DFT results

PET-OMat-S (machine-learned potential) predicts that C5Hf4Nb (I4/m) has a lowest optical phonon at the zone centre (negative if imaginary) of 152.9 cm⁻¹. GGA-PBEsol predicts that MoTa7 (I4/mmm) has a lowest optical phonon at the zone centre (negative if imaginary) of 102.3 cm⁻¹. MACE-MPA-0 (machine-learned potential) predicts that Ag2Au3Pt2 (C2/m) has a lowest optical phonon at the zone centre (negative if imaginary) of 50.08 cm⁻¹. MACE-MPA-0 (machine-learned potential) gives MgPd4Pt (Cmmm) a lowest optical phonon at the zone centre (negative if imaginary) of 96.49 cm⁻¹. PET-OMat-S (machine-learned potential) predicts that Fe3Ni2 (Pmna) has a lowest optical phonon at the zone centre (negative if imaginary) of 47.29 cm⁻¹. PET-OMat-S (machine-learned potential) predicts that Y3Sc2InN6 (C2/m) has a lowest optical phonon at the zone centre (negative if imaginary) of 25.14 cm⁻¹. r²SCAN gives Al4NP3 (R3m) a lowest optical phonon at the zone centre (negative if imaginary) of 88.98 cm⁻¹. PET-OMAD-S (machine-learned potential) gives Pd4RhZn5 (P4/mmm) a lowest optical phonon at the zone centre (negative if imaginary) of 62.77 cm⁻¹. PET-OMat-S (machine-learned potential) gives Hf8Sn (I4/mmm) a lowest optical phonon at the zone centre (negative if imaginary) of 65.67 cm⁻¹. SevenNet-0 (machine-learned potential) predicts that InPtSr (P-62m) has a lowest optical phonon at the zone centre (negative if imaginary) of 59.56 cm⁻¹. GGA-PBEsol predicts that BCaRu (P4/nmm) has a lowest optical phonon at the zone centre (negative if imaginary) of 94.79 cm⁻¹. SevenNet-0 (machine-learned potential) gives Hf2Mn3Ge (P63/mmc) a lowest optical phonon at the zone centre (negative if imaginary) of 67.94 cm⁻¹.